First-principles data

* Ba2SrTi3O9 (space group P4mm), neutral O vacancy (site 6 of 6), 30-atom cell, from the pure elements: PBE formation energy 5.1 eV
* C15 yttrium dialuminide, $\mathrm{Y_{Al}}$[0] defect, 24-atom cell, Al-rich: PBEsol formation energy 3.5 eV
* Cd3SSe2 (space group P3m1), neutral Cd vacancy (site 3 of 6), 36-atom cell, from the pure elements: PET-OMat-S (machine-learned potential) formation energy 3.5 eV
* ordered Sn$_{0.3}$Ge$_{0.3}$Si$_{0.4}$ (space group #8), $\mathrm{Si_{Ge}}$[0] defect (next to 1 Ge and 3 Si), 30-atom cell, from the pure elements: r2SCAN (remark: doubtful: it includes the strain energy of another functional's geometry) formation energy 0.1 eV
* Ti$_4$AlGeC$_2$ (space group #187), $\mathrm{Al_{Ge}}$[0] defect, under -1.2% of biaxial strain in the (0001) plane (on the ordered crystal's own axes), 32-atom cell, from the pure elements: PBE formation energy 0.3 eV
* Sc$_2$GaAl$_3$N$_6$ (space group #8), $\mathrm{V_{Sc}}$[0] defect (site 1 of 2), 36-atom cell, from the pure elements: PBEsol formation energy 10.0 eV
* ordered GaP$_{0.25}$As$_{0.75}$ (space group #38), $\mathrm{P_{Ga}}$[0] defect (next to 4 As), under -1.5% of biaxial strain in the (001) plane, 48-atom cell, from the pure elements: PET-OMAD-S+D3(BJ) (machine-learned potential) formation energy 1.7 eV
* Mg2Hg (space group Pnma), neutral Mg vacancy (site 1 of 2), 24-atom cell, Mg-rich: PBEsol formation energy 0.8 eV
* MgCd$_4$Se$_3$Te$_2$ (space group #8), $\mathrm{V_{Se}}$[0] defect (next to 4 Cd), 30-atom cell, from the pure elements: r2SCAN formation energy 3.0 eV
* Mo4SSeTe6 (space group P3m1), neutral V_Mo defect (site 2 of 4), 36-atom simulation cell, with respect to the elemental phases: rev-vdW-DF2 formation energy 3.2 eV
* Si$_6$Ge$_5$Sn (space group #156), $\mathrm{V_{Ge}}$[0] defect (site 1 of 5), 36-atom cell, from the pure elements: PBEsol (remark: doubtful: it includes the strain energy of another functional's geometry) formation energy 2.3 eV
* antifluorite disodium telluride, $\mathrm{V_{Na}}$[0] defect, 24-atom cell, Te-rich: PBE formation energy 1.1 eV